Calculations on ZrTiAs2 in P-3m1 with DFT (PBEsol) yield a density of states N(E) averaged over approximately E_F ± 0.2 eV of 0.710 states/eV per atom, an arithmetic mean of the Voigt and Reuss shear moduli of 42.53 GPa, a Young's modulus (Voigt–Reuss–Hill average) of 114.4 GPa, an elastic stiffness c11 of 181.2 GPa, an elastic stiffness c12 of 88.14 GPa and an elastic stiffness c13 of 93.98 GPa.

Calculations on HfAgKF6 in P312, #149 with hybrid DFT (HSE06) yield a min. optical phonon freq. at Γ (imag. as negative) of 25.54 cm⁻¹.

With rSCAN, we obtain for ZrMoGe2Sb2 in P4mm a volume per atom of 19 Å3/atom.

With hybrid DFT (HSE06), we obtain for Ir3Pt in R-3m a calculated band gap of 0.0 eV.